Calculated properties

## clean tungsten (110) surface, reaction HfI4 → HfI3* + I* at a full inhibitor layer of butanethiol (bound by BuSH → C4H9* + S* + ½ H2; 2.7 per nm²), supercell area 1.48 nm², p_gas = 10 Pa
transition-state theory on optB88-vdW//r2SCAN+rVV10 results
remark: not checked against measurements; from a constrained structure, not a true saddle; the inhibitors move aside, over an unknown barrier; the top may be a constrained point on the way into the layer; with estimated vibrations
Arrhenius activation energy referenced to the adsorbed state at 250 °C: 0.77 eV
log10(k/s⁻¹) from the adsorbed state at 250 °C: 4.8
log10(k_rev/s⁻¹) at 250 °C: 1.5
log10 of the forward turnover frequency in s⁻¹ at 250 °C, neglecting the reverse reaction: -0.9

## a-Si3N4 with 4.3 NH2/nm² and 4.3 NH/nm², reaction [C5H7O2]* + Ru(tmm)(CO)3 → [C5H7O2]Ru(tmm)(CO)2* + CO (Ru(tmm)(CO)3 = tricarbonyl(trimethylenemethane)ruthenium) at a full inhibitor layer of acetylacetone (enol) (bound by Hacac + NH2* → C5H7O2* + NH3; 3.4 per nm²), less one molecule per cell,, supercell area 1.16 nm², p_gas = 10 Pa
transition-state theory on optB88-vdW//r2SCAN+rVV10 results
remark: not checked against measurements; an unconfirmed saddle; its edge-sharing tetrahedra may be unusually reactive; one patch of a glass that a learned potential made; the slab has a lower form; with estimated vibrations
Arrhenius activation energy referenced to the adsorbed state at 250 °C: 1.90 eV
log10(k/s⁻¹) from the adsorbed state at 250 °C: -4.8
log10(k_rev/s⁻¹) at 250 °C: 5.8
decadic logarithm of the reaction probability per incident molecule at 250 °C: -14.8